First-principles data

- amorphous Si42N35H23 at 2.465 g/cm³: r2SCAN+rVV10 (remark: a learned potential made the glass) mean Born effective charge (BEC) on hydrogen atoms -0.41 e, mean Born effective charge (BEC) on nitrogen atoms -2.65 e, mean Born effective charge (BEC) on silicon atoms 2.43 e